Simulation summary

At the r2SCAN+rVV10 level, a near-interface V_O–H defect in an a-Al2O3/ML WSe2 stack (depth in a-Al2O3 = 1.7 Å, relative to interface 1) (remark: one site in one model; one charge is only metastable; the passivant doesn't stay bonded at the defect; a nearby site is lower; a lower state of another sort isn't counted; includes a wider rearrangement of the stack; an unsure charge correction; its depth differs with its charge; the same calculation in HSE06 missed its lab check) shows a defect level (+3/+1) above the valence band edge of monolayer WSe2 of -0.96 eV.
At the HISS level, an N vacancy with added F near the interface of h-BN on monolayer WSe2 (1.9 Å into the h-BN from interface 1) (remark: one site in one model; includes a wider rearrangement of the stack; its depth differs with its charge; the same calculation in HSE06 missed its lab check) shows a defect level (+2/0) above the valence band edge of monolayer WSe2 of 0.15 eV.
At the HSE06+D3(BJ) level, a vacancy on a W site near the interface of amorphous HfO2 on monolayer WSe2 (z = 3.2 Å into the ML WSe2 from interface 2, site with 6 Se nearest neighbours) (remark: one site in one model; the carrier is trapped on other atoms nearby; a broken-symmetry spin state; this method missed its lab check) shows a defect level (-1/-2) above the valence band edge of monolayer WSe2 of 0.73 eV, a (-1/-2) transition level below the conduction band minimum of monolayer WSe2 of 1.02 eV, a (-1/-2) charge transition level above the VBM of amorphous HfO2 of 3.02 eV and a conduction band minimum of amorphous HfO2 minus the (-1/-2) charge transition level of 2.53 eV.